formula & symmetry & case & theory & remark & result \\
\hline
Si2N2O & - & recoiling O atom, sinoite structure, axes c < b < a, bonded to 2 Si, 200-atom cell at 0 K, kicked about 3° off [0-10], 100° from pointing at a bonded neighbour, one trajectory after a recoil of 13.1 eV & HSE06 on r2SCAN geometries & not checked against measurements & stored energy E$_{stored}$ of the displacement damage after structural relaxation 7.40 eV \\
α-cristobalite SiO$_2$ (101) with silanol number α$_{OH}$ = 4.9 nm⁻² (single silanols) & - & surface O atom (bonded to Si, and to Hf of the adsorbate; 0.3 Å below the adsorbate-free surface's top heavy atom) beside the adsorbed product of the step O-Hf(NEtMe)3* + N2H4 → O-Hf(NEtMe)2(NHNH2)* + HNEtMe (earlier: Hf(NEtMe)4 binds at O-H and loses NEtMe as HNEtMe), areal coverage of 0.61 per square nanometer & PBEsol ΔSCF on r2SCAN+rVV10 geometries & its lab check passed, but had no case like this; the product may have lower forms & O 1s binding energy (referenced to the vacuum level of the adsorbate-free surface, calibrated to one measured line) 536.56 eV; ΔBE(O 1s) vs. the substrate peak -1.38 eV \\
TiCl4 adsorbed on fluorinated anatase TiO2(001), with 4.7 terminal F per nm² & - & molecular adsorption, coverage 0.78 nm⁻² & r2SCAN+rVV10 & the real surface's reconstruction is left out & net Bader charge of the adsorbate -0.01 e; E$_{vac}$(after adsorption) − E$_{vac}$(before adsorption) -0.10 eV \\
a shorted capacitor of polar (Pca21) Hf0.5Zr0.5O2 (111) between Ru(0001) electrodes & - & 6 cation planes thick, ordered alloy, hcp Ru strained to fit the film, abrupt single-domain model, polarization counted from cubic fluorite, with Si in place of all the outermost cations at its top interface, polarized away from the top interface & PBEsol with a finer k-mesh on r2SCAN+rVV10 geometries & the same calculation in HSE06 missed its lab check; the film became distorted at an interface & Φ$_n$ (P pointing away from the interface) 1.39 eV; electron Schottky barrier height with polarization pointing toward the interface 1.69 eV; hole injection barrier at the electrode from which the polarization points away 2.54 eV; Φ$_p$ (P pointing toward the interface) 2.24 eV \\
low-density a-InGaZnO$_4$ model with ρ = 5.24 g·cm⁻³ & - & Zn atom (bonded to 5 O; 3.95 Å from the defect) at an O vacancy holding one H (charge -1; as H on metal; the missing O was bonded to 2 In, 1 Ga and 1 Zn; nearest metals Zn at 1.8 Å, Ga at 1.9 Å, In at 2.0 Å, In at 2.6 Å and In at 3.8 Å) & r2SCAN meta-GGA & such values missed their lab check; a learned potential made the glass; it may ionize in a larger cell; metals trap two of the electrons, and in HSE06 such forms are almost never as stable as charge +1 & ⁶⁷Zn quadrupole coupling constant (C_Q) 8.8 MHz; quadrupolar asymmetry parameter η$_Q$ 0.38 \\
[LaCl(H$_2$O)$_7$]2+ in water & - & square antiprism, S = 0 & B3LYP-D4/C-PCM with 12 explicit outer waters & a species may have a lower form & average lanthanum–chlorine bond length 3.000 angstrom; average lanthanum–water bond length 2.642 angstrom; number of solute–outer water hydrogen bonds with the solute as donor 14; total number of HBs accepted from the outer solvating waters 6 \\
gas-phase protolysis Rh(Me-amd)(CO)2 + CH3OH → Rh(CH3O)(CO)2 + HMe-amd & - & HMe-amd: N,N'-dimethylacetamidine, Me-amd: N,N'-dimethylacetamidinate & transition-state theory with Eckart tunneling on PBE0-D3(BJ)//ωB97X-D3(BJ) & the same calculation in ωB97M-V missed its lab check on rates; in ωB97M-V at 300 °C it's limited by the products' separation, so only an upper bound & log₁₀[k$_∞$(100 °C)/(cm³ molec⁻¹ s⁻¹)] -24.8; log₁₀[k$_∞$(200 °C)/(cm³ molec⁻¹ s⁻¹)] -21.1; log₁₀[k$_∞$(300 °C)/(cm³ molec⁻¹ s⁻¹)] -18.6; log₁₀[k$_∞$(400 °C)/(cm³ molec⁻¹ s⁻¹)] -17.1 \\
pristine (100) surface of TiN & - & reaction HfCl4 → HfCl3* + Cl* at a full inhibitor layer of butanethiol (bound by BuSH → C4H9S* + ½ H2; 5.6 per nm²), supercell area of 1.78 nm² & rev-vdW-DF2//r2SCAN+rVV10 & not checked against measurements; from a constrained structure, not a true saddle; the inhibitors move aside, over an unknown barrier; the reference layer relaxed to a lower form; the top may be a constrained point on the way into the layer & TS energy relative to separated reactants 2.37 eV; activation barrier from the adsorbed state 2.66 eV; ΔE$_{TS}$ = E$_{TS}$(with inhibitor) − E$_{TS}$(without inhibitor), best site on each surface 4.04 eV \\
additional palladium atom in the amorphous Ta$_{36}$Si$_{14}$N$_{50}$ matrix & - & relaxation started from the biggest holes in the network, averaged over sites & r2SCAN meta-GGA & a learned potential made the glass & Bader charge of Pd at its equilibrium site -0.23 e; Bader atomic volume of Pd in the relaxed resting position 17.4 Å³; on-site magnetic moment of palladium in its relaxed configuration 0.0 μ_B; distance from Pd to its nearest neighbor at rest 2.14 angstrom \\
cubic aluminum & Fm$\bar{3}$m, No. 225 & (111) cleavage with Ga replacing Al atoms at the fracture plane, Ga at the cleaved surface after relaxation, Ga areal density 3.63 nm⁻², i.e. 1 per 4 in-plane primitive cells, uncharged cell, interlayer spacing 2.30 Å at the cut & r2SCAN meta-GGA & - & electron work function (of the face with Ga) 4.10 eV \\
interstitial hydrogen near the SiO$_2$-on-Si$_{0.75}$Ge$_{0.25}$(001) interface, Si$_{0.75}$Ge$_{0.25}$ strained to Si & - & 5.4 Å into the amorphous SiO2 from interface 1, bonded to 1 O at charge +1, bonded to 1 Si at charge -1, Fermi level at the VBM of Si0.75Ge0.25, against H2 molecules & HISS & one site in one model; its depth differs with its charge; not checked against measurements & ΔH$_f$ (q = -1) 2.81 eV \\
beta-silicon nitride & - & N-site vacancy (V$_{\mathrm{N}}$), charge +2, spin 1/2, on the N site with 3 Si at a mean 1.73 Å, about Cs symmetry, nucleus: N with 3 Si at 1.68 to 1.76 Å, 4.71 Å from the atom with the most spin & r2SCAN on HSE06 geometries & this charge is never the stable one; in a test radical the isotropic part was over 25% off the all-electron value & isotropic hyperfine parameter A$_{iso}$ of ¹⁴N 13.2 MHz; ¹⁴N anisotropic hyperfine constant b (A∥ = a + 2b) 2.18 MHz \\
reaction Ir(EtCp)(cod)* → Ir(cod)* + (EtCp)* on Ir(111) precovered with 1.2 (EtCp) per nm² & - & 1.61 nm² cell, cod: 1,5-cyclooctadiene & harmonic transition-state theory on r2SCAN+rVV10//rev-vdW-DF2 & the same calculation in rev-vdW-DF2 missed its lab check on clean surfaces' barriers; the barrier may be too high, as the path starts above the reactants' lowest state; the saddle is mainly another motion than the bond's breaking; may be too fast, as any rise to the separated fragments isn't counted & log10 of the forward rate constant in s⁻¹ at 200 °C -0.6; log10 of the forward rate constant in s⁻¹ at 300 °C 1.7; log10 of the forward rate constant in s⁻¹ at 400 °C 3.3 \\
In-doped 4H-SiC (P6₃mc, 1.3×10²¹ cm⁻³, 2.78% of C sites substituted) & - & uncharged dopants in a regular array, each on a hexagonal site next to 4 silicon atoms, r2SCAN lattice as before doping, 3m symmetry at the dopant, SOC ignored & LAK on r2SCAN geometries & not checked against measurements; another form is close in energy, and other methods may prefer it & indium character of the conduction band edge 7.2 %; exchange splitting of the conduction band minimum (minority minus majority spin) 0.031 eV \\
amorphous In-Ga-Zn-O (In:Ga:Zn = 4:1:1) & - & O atom (bonded to 1 In, 1 Ga and 1 Zn; to 2 In, 1 Ga and 1 Zn without the defect; 3.11 Å from the defect) at an O vacancy holding one H (charge +1; as H on metal; the missing O was bonded to 2 In, 1 Ga and 1 Zn; nearest metals In at 2.1 Å, Ga at 2.1 Å, In at 2.2 Å, Zn at 2.4 Å and Zn at 3.4 Å) & r2SCAN meta-GGA & not checked against measurements; a learned potential made the glass; without the cell's charged background, about 0.2 eV higher per unit of positive charge; with the core hole its sign may differ & initial-state O 1s core-level shift (CLS) from the mean O binding energy in the defect-free film -0.10 eV; initial-state oxygen 1s core-electron binding energy minus that of the same atom without the defect 0.11 eV \\
isolated neutral Ca–Sb atom pair & - & lowest state found, classical two-body scattering using the repulsive portion of V(R), COM collision energy & scalar-relativistic CCSD(T) & not checked against measurements & momentum-transfer cross section at 100 eV 4.86 Å²; momentum-transfer cross section at 300 eV 2.85 Å²; momentum-transfer cross section at 1000 eV 1.44 Å²; momentum-transfer cross section at 3000 eV 0.717 Å² \\